CsClF₂ in P4/mmm, no. 123 / HSE06 / calculated bandgap energy 4.9 eV
sodium arsenide in P6₃/mmc, no. 194 / r2SCAN / calculated Kane energy EP of the lowest direct interband transition 4.33 eV / calculated offset of the absorption edge above Eg 0.09 eV
antimonyl iodide in Cmce, no. 64 / vdW-DF3-opt2 / atomic volume 24 A^3/atom
YPt₅Al₂ in I4/mmm, no. 139 / r2SCAN / ΔHf -1.1 eV atom⁻¹
tungsten thiotetrabromide in I4, no. 79 / optB86b-vdW / ΔHf -0.5 eV atom⁻¹
Li₄Mg₂Pt₃Ge₃ in P3m1, no. 156 / r2SCAN / atomic volume 14 A^3/atom
thallium(I) orthovanadate in P6₃, no. 173 / r²SCAN, averaged at 300 K / direction-averaged hole mass 1.48 m₀
ZrTiNbAs in Cmcm, no. 63 / r2SCAN / theoretical density 7.09 g/cm³ / energy above the convex hull of competing phases 71 meV/atom / density of states at the Fermi level 0.70 per eV per atom
antimony pentoxide in C2/c, no. 15 / r2SCAN / net magnetization 0.0 Bohr magnetons per atom
BaAu₂Se₂ in I4₁/amd, no. 141 / r2SCAN / atomic volume 30 A^3/atom
CoNbTe2 in Cmce / r²SCAN+rVV10 / theoretical density 7.44 g/cm³ / cohesion energy 4.57 eV atom⁻¹ / density of states at the Fermi level 0.54 per eV per atom
zinc cyanamide in I-42d, no. 122 / the Bethe-Salpeter equation (on r²SCAN's bands) / Eb^BSE (lowest singlet exciton) 0.798 eV / first bright exciton energy above S1 55 meV / E(first non-dark singlet) − E(S1) 55 meV / exciton singlet–triplet splitting 481.7 meV
LiSr2Sn3 in Pmmn / r²SCAN+rVV10 / theoretical density 5.06 g/cm³ / cohesion energy 3.33 eV atom⁻¹ / density of states at the Fermi level 0.295 per eV per atom
KNbSe2 in P63/mmc / DD-r²SCANH with spin-orbit coupling / calculated bandgap energy 1.2 eV
LuHCl in R-3m, no. 166 / r²SCAN+rVV10 / intermediate principal plasma energy normalized to the largest 1
KNa₂H₃ in P-3m1, no. 164 / rev-vdW-DF2 / calculated bandgap energy 3.5 eV